DFT results

Formula; Symmetry; System; Functional; Remark; Result
Y3SiN; Cmcm; -0.5% biaxial strain in the (001) plane; r²SCAN; -; "density of states within about 0.2 eV of the Fermi level 0.816 states/eV per atom; energy relative to the unstrained cell 0.594 meV/atom; mean in-plane stress, positive in tension -0.856 GPa"
Ta2W3N5; Amm2; -; vdW-DF-cx; -; density of states within about 0.2 eV of the Fermi level 0.384 states/eV per atom
Ta3MnO8; Cm; on the lattice of V3MnO8; HSE; doubtful; calculated band gap 0.33 eV
vanadyl phosphate; P4/nmm; started as P4/n; GGA-PBEsol; -; bulk modulus 51 GPa